According to DFT (LDA), MgCd3S2Se2 [Amm2] has an orientationally averaged effective hole mass (harmonic average) of 0.279 m_e.
At the DFT-PBEsol level, anti-CdCl2-type Cs2O [R-3m] (-3.6% biaxial strain in the (0001) plane) (remark: doubtful) shows an orientationally averaged effective hole mass (harmonic average) of 2.137 m_e and an E_strain of 9.135 meV/atom.
At the DFT-PBEsol level, MgAl2TiO6 [R-3] shows an orientationally averaged effective hole mass (harmonic average) of 0.914 m_e.
At the WC level, Al2TaNbO8 [Cm] (+1.5% biaxial strain in the (001) plane, other dimensions held) (remark: doubtful) shows an orientationally averaged effective hole mass (harmonic average) of 2.992 m_e.